Simulation summary

compound & symmetry & method & result \\
\hline
Sn2ZrO6 & No. 136 & r2SCAN+rVV10 & density 6.37 g/cm³; energy above competing phases 51 meV/atom; cohesive energy 5.85 eV/atom \\
Rb2PbTe2O6 & No. 166 & DFT-r2SCAN & computed band gap 3.09 eV \\